- Sr4Pd3Ga (No. 25): r2SCAN absorption of a small sphere in water (400 to 700 nm) 28 μm²/μm³, absorption of a small sphere in water (700 to 1350 nm) 8.2 μm²/μm³
- HfPtGa6 (No. 166): r2SCAN absorption of a small sphere in water (400 to 700 nm) 9.6 μm²/μm³, absorption of a small sphere in water (700 to 1350 nm) 5.1 μm²/μm³
- Ta10W (No. 12): r2SCAN absorption of a small sphere in water (400 to 700 nm) 17 μm²/μm³, absorption of a small sphere in water (700 to 1350 nm) 4.6 μm²/μm³
- Ca2Pt3ZnGe4 (P-4m2): r2SCAN absorption of a small sphere in water (400 to 700 nm) 26 μm²/μm³, absorption of a small sphere in water (700 to 1350 nm) 6.1 μm²/μm³